formula  symmetry  case  theory  remark  result
scheelite-type calcium molybdate  I41/a  +1% biaxial strain in the (110) plane  PBEsol  -  total energy per atom referenced to zero strain 1.035 meV/atom; average in-plane stress (tensile positive) 1.293 GPa
Mg2Zn2S3Te  P3m1  at 6 GPa  HSE06  without LO-TO splitting  highest-frequency Γ mode without LO–TO splitting 445 1/cm
BiSb3Se2Te4  R3m  -  rVV10  -  heat of formation -0.21 eV/atom
V2Ru3  I4/mmm  -  r2SCAN+SOC  -  density of electronic states g(E) within roughly 0.2 eV on either side of the Fermi level 0.764 states/eV per atom
Pd3Ag  I4/mmm  -  PET-OMAD-S (machine-learned potential)  -  cell volume per atom 15.0 Å³ per atom
Al2SnS  I-42d  -  LDA  doubtful: it includes the strain energy of another functional's geometry  heat of formation -0.34 eV/atom
In4AlN5  I-4m2  -  MACE-MPA-0+D3(BJ) (machine-learned potential)  -  lowest zone-center optical phonon frequency (negative if imaginary) 77.47 1/cm
NiCuZnAl  F-43m  -  LDA  -  cell volume per atom 11.7 Å³ per atom
Ba6Se3TeS2  C2/m  -3% biaxial strain in the (001) plane, other dimensions held  PBEsol  -  computed lowest direct band-gap energy E_dir 1.456 eV
HfTaN  P4/nmm  -  PET-OMat-S (machine-learned potential)  -  cell volume per atom 14.2 Å³ per atom
Ru2ZrN  Cmmm  -  HISS  -  cell volume per atom 13.7 Å³ per atom
Mg2RhAl3  R-3m  -  BEEF-vdW  -  density of electronic states g(E) within roughly 0.4 eV on either side of the Fermi level 0.349 states/eV per atom
MoSi2-type Cr2Al  -  +2% uniaxial strain along [100]  PET-OMat-S (machine-learned potential)  -  lowest zone-center optical phonon frequency (negative if imaginary) 220.1 1/cm
Cs2SrF4  I4/mmm  +1% biaxial strain in the (001) plane, other dimensions held  PBEsol  without LO-TO splitting  highest-frequency Γ mode without LO–TO splitting 336 1/cm
TiCu2Zn  Fm-3m  -  rev-vdW-DF2  doubtful: it includes the strain energy of another functional's geometry  heat of formation -0.19 eV/atom
Cs2KRbPt2C4  Cm  -3% biaxial strain in the (010) plane  PBEsol  -  cell volume per atom 25.6 Å³ per atom